Calculated properties

When a neutral Cs vacancy in Cs2Cu3SnF12 (R-3m) (36-atom cell) is calculated with r2SCAN (remark: not the ground state), the average outward relaxation of the first-neighbor shell around the defect is 0.029 Å and the greatest distance moved by any host atom is 0.345 Å. When a Rh_Ga^{0} center in Rh3PtGa2 (P2/m) (24-atom supercell) is calculated with r2SCAN, the average outward relaxation of the first-neighbor shell around the defect is 0.005 Å and the greatest distance moved by any host atom is 0.112 Å. We ran r2SCAN on a V_Cu^{0} center in Au2CuSn3 (P312) (36-atom supercell) and found that its average outward relaxation of the first-neighbor shell around the defect is -0.002 Å and its greatest distance moved by any host atom is 0.064 Å. When a neutral Al vacancy (14-fold site) in Ti2Co4Al3 (P-3m1) (36-atom cell) is calculated with PBEsol, the average outward relaxation of the first-neighbor shell around the defect is -0.064 Å and the greatest distance moved by any host atom is 0.366 Å. We ran r2SCAN on a neutral Al vacancy in Zr4GaAl (P4/mcc) (24-atom cell) and found that its average outward relaxation of the first-neighbor shell around the defect is 0.000 Å and its greatest distance moved by any host atom is 0.054 Å. We ran r2SCAN on a V_Cd^{0} center (site 7 of 7) in Cd7Se5Te2 (R3m) (42-atom supercell) and found that its average outward relaxation of the first-neighbor shell around the defect is -0.142 Å and its greatest distance moved by any host atom is 0.312 Å. We ran HSE06 on a V_O^{0} center (site 7 of 8) in CsH5P2O8 (P-1) (32-atom supercell) and found that its average outward relaxation of the first-neighbor shell around the defect is -0.997 Å and its greatest distance moved by any host atom is 1.028 Å. When a V_Al^{0} center (next to 1 As and 3 Sb) in ordered Ga0.75Al0.25As0.75Sb0.25 (R3m) (48-atom supercell) is calculated with r2SCAN, the average outward relaxation of the first-neighbor shell around the defect is -0.335 Å and the greatest distance moved by any host atom is 0.395 Å. We ran r2SCAN on neutral antisite vanadium on the molybdenum sublattice (site 1 of 4) in V3Mo5N8 (P2/m) (32-atom supercell) and found that its average outward relaxation of the first-neighbor shell around the defect is -0.035 Å and its greatest distance moved by any host atom is 0.131 Å. We ran r2SCAN on a V_Co^{0} center in Co2PtNiAl4 (R-3m) (32-atom supercell) (remark: doubtful) and found that its average outward relaxation of the first-neighbor shell around the defect is -0.007 Å and its greatest distance moved by any host atom is 0.051 Å. When a V_Ca^{0} center in Ca2AuGa (P4/mmm) (32-atom supercell) is calculated with r2SCAN, the average outward relaxation of the first-neighbor shell around the defect is -0.180 Å and the greatest distance moved by any host atom is 1.715 Å. When a V_Ru^{0} center (site 1 of 4) in Ru4IrNiAl4 (P4mm) (40-atom supercell) is calculated with r2SCAN, the average outward relaxation of the first-neighbor shell around the defect is -0.019 Å and the greatest distance moved by any host atom is 0.232 Å.